Simulation summary

According to r²SCAN with HSE06 band edges, fluorite cerium(IV) oxide (remark: only lower bounds) has a p-type pinning level above the valence band edge of 1.55 eV and an n-type pinning energy below the conduction band minimum of -0.86 eV. According to r²SCAN with HSE06 band edges, Y3ScO6 (space group #36) (remark: only lower bounds) has a p-type pinning level above the valence band edge of 0.95 eV and an n-type pinning energy below the conduction band minimum of -0.09 eV. According to r²SCAN with HSE06 band edges, Ca3SiO (space group #74) has a p-type pinning level above the valence band edge of -0.77 eV and an n-type pinning energy below the conduction band minimum of -0.41 eV. According to r²SCAN+rVV10 with HSE06 band edges, Cu2MoS4 (copper(I) tetrathiomolybdate) (space group #111) (remark: only lower bounds) has a p-type pinning level above the valence band edge of -0.02 eV and an n-type pinning energy below the conduction band minimum of -0.42 eV. According to r²SCAN with HSE06 band edges, ordered CuInSe1.5S0.5 (space group #5) has a p-type pinning level above the valence band edge of -0.13 eV and an n-type pinning energy below the conduction band minimum of -0.22 eV. According to r²SCAN+rVV10 with HSE06 band edges, gamma-GaSe (space group R3m) has a p-type pinning level above the valence band edge of -0.84 eV and an n-type pinning energy below the conduction band minimum of -0.07 eV. At the r²SCAN with HSE06 band edges level, ZnP4 (space group P41212) shows a p-type pinning level above the valence band edge of -0.07 eV and an n-type pinning energy below the conduction band minimum of 0.50 eV. According to r²SCAN+rVV10 with HSE06 band edges, Ag2SnSe2S (space group #36) has a p-type pinning level above the valence band edge of -0.06 eV.